Crystal & Method & Remark & Thermochemical onset at 0 K [eV] \\
\hline
GaCl(NH$_2$)⁺ formation from gas-phase GaCl$_2$(NH$_2$) (e⁻ + GaCl$_2$(NH$_2$) → GaCl(NH$_2$)⁺ + Cl + 2e⁻) & B2GP-PLYP-D3(BJ)//ωB97X-D3(BJ) & not checked against measurements & 11.74 \\